- PtCoMnMg [P4̄3m]: BEEF-vdW (remark: doubtful: it includes the strain energy of another functional's geometry) energy relative to the F-43m order 2.743 meV/atom